First-principles data

rev-vdW-DF2 run on Ca2PdAuAl2Ge2 (Pm, #6) (remark: doubtful: it includes the strain energy of another functional's geometry) finished: excess enthalpy over a mechanical mixture of R3m CaPdAlGe and R3m CaAuAlGe = -10.84 meV/atom